[r2SCAN+rVV10] a-Ta2O5, reaction Ta-O + H2 → Ta-H + H-O of one molecule with one Ta-O bond, product of attack on a representative 1.95 Å Ta–O bond, attacked Ta initially coordinated by 6 O, leaving O by 2 Ta at 145° to that bond (remark: a learned potential made the glass; other bonds change too; reducing the cations instead may be far more favourable; the attacked bond doesn't fully break): Ta(attacked)–O(leaving) distance = 2.19 Å, distance between the attacked Ta and the attacking H of the molecule = 1.90 Å, H–H separation between the attacking and transferring atoms of the molecule = 3.63 Å, O(leaving)–H(transferred) distance = 1.01 Å